With r²SCAN+rVV10, we obtain for CoPt7Ge2 [Cm] a spin polarization near E_F of -8.30 % and a max. atomic spin moment m_s of 2.109 μB. With GGA-PBEsol, we obtain for FeAl [Imma] (P = 6 GPa) (remark: doubtful: the cells may differ in a second way, such as a distortion that only some of them made, so their differences needn't come from the stated change) a spin polarization near E_F of -9.06 %. Calculations on CoPt8 [I4/mmm] (P = 15 GPa) with GGA-PBEsol yield a spin polarization near E_F of -32.93 %. With BEEF-vdW, we obtain for FeIr7 [Fm-3m] (remark: not the ground state) a spin polarization near E_F of 11.99 %, a Hill-averaged shear modulus G_H of 187.0 GPa, a Hill Young's modulus E_H of 463.2 GPa, an elastic stiffness coefficient c11 of 479.7 GPa, an elastic stiffness coefficient c12 of 202.7 GPa and an elastic stiffness coefficient c44 of 228.7 GPa. Calculations on L12-ordered Pt3Ni (shear strain of +2.25% between the [110] and [001] directions) with optB88-vdW (remark: doubtful) yield a spin polarization near E_F of -42.92 % and an energy relative to the unstrained structure of 2.189 meV/atom. With r²SCAN, we obtain for TiO3 [R-3c] (same cell size and shape as IrO3) a spin polarization near E_F of -99.99 %. Calculations on HfNb2MoO6 [R3] with GGA-PBEsol yield a spin polarization near E_F of -25.63 %. With rVV10, we obtain for ZrNb2ReS8 [P3m1] (+1.6% biaxial strain parallel to (0001)) a spin polarization near E_F of -9.15 %, a max. atomic spin moment m_s of 0.358 μB, an energy relative to the unstrained structure of 6.958 meV/atom and a ⟨σ_∥⟩ (tension positive) of 3.347 GPa. With HSE, we obtain for TiV2CN2 [P3m1] a spin polarization near E_F of -61.14 %, a Hill-averaged shear modulus G_H of 210.5 GPa, a Hill Young's modulus E_H of 515.2 GPa, an elastic stiffness coefficient c11 of 578.4 GPa, an elastic stiffness coefficient c12 of 192.3 GPa and an elastic stiffness coefficient c13 of 97.54 GPa. Calculations on MnCoPtAu [Pmmm] with AM05 (remark: not the ground state; doubtful: the run may have ended in a false, metastable or unconverged electronic or spin state) yield a spin polarization near E_F of -63.86 %. With rSCAN, we obtain for VCr [Pm-3m] (on the lattice of VMo) (remark: doubtful) a spin polarization near E_F of -77.55 % and a max. atomic spin moment m_s of 2.240 μB. Calculations on Cr6PdPtN2 [Fm-3m] (+6.75% shear strain between [001] and [110]) with GGA-PBEsol (remark: doubtful) yield a spin polarization near E_F of 5.33 % and a σ_shear of 9.056 GPa.